Computed values

Compound & Case & Functional & Remark & Segregation energy at the most favourable site relative to the corresponding bulk NiSi site, negative if bound [eV] \\
\hline
(101)-twinned MnP-type NiSi with Si replaced by B at the twin boundary & solute coverage 0.99 atoms/nm² & r2SCAN & not checked against measurements; a lower structure may exist & -0.17 \\